* Ga4As3Sb (R3m): DFT (PBEsol) wavenumber of the lowest-lying optical phonon at the Brillouin zone centre (negative if imaginary) 40.30 1/cm